Formula & Symmetry & Theory & Volume [Å^3/atom] \\
\hline
K2Mg3H8 & #12 & r²SCAN & 14.5 \\